Calculations on one CO2 molecule in P-doped silica glass (PSG, atomic P/Si = 1/8, Si32P4O74 supercell) (at the bottleneck of one simulation cell, centered 2.02 Å from the nearest atom of the unperturbed glass, shortest guest–host contact C···O 2.46 Å) with transition-state theory on r2SCAN+rVV10 (remark: not checked against measurements; the glass is a bond-switching model; bonds of the glass change; may hold only below about 10^4 Pa; what the saddle joins is unconfirmed; the barrier is only a lower bound for its path; uncertain by an order of magnitude or more; a real film may be far more permeable) yield a log10 of that cell's dilute-gas permeability in mol/(m s Pa) at 25 °C of -31.9. Calculations on the fragmentation of gas-phase Al(SiH3)2⁺ to SiH3⁺ and neutral Al(SiH3) with ωB97M-V//ωB97X-D3(BJ) (remark: not checked against measurements) yield a ΔE of dissociation at 0 K of 3.28 eV. Calculations on rock salt ZnO with Cd on 33.3% of the cation sites (stress-free, one quasi-random Zn32Cd16O48 cell) with DFT-PBEsol (remark: the same calculation in r2SCAN+rVV10 missed its lab check) yield an energy relative to the wurtzite phase of 160.0 meV per formula unit. Calculations on a substitutional nitrogen impurity (N_O) in low-density (5.24 g cm⁻³) amorphous InGaZnO4 (O site originally coordinated by Zn (2.00 Å) and two In (2.04, 2.05 Å), E_F at the CBM, referenced to ½N2 and ½O2) with HSE06 (relaxed in HSE06) (remark: a learned potential made the glass; not checked against measurements, and a related check on crystals missed; one site in one model) yield an E_form, charge state +1 of 5.06 eV, an E_form, charge state 0 of 4.47 eV and an E_form, charge state -1 of 3.61 eV.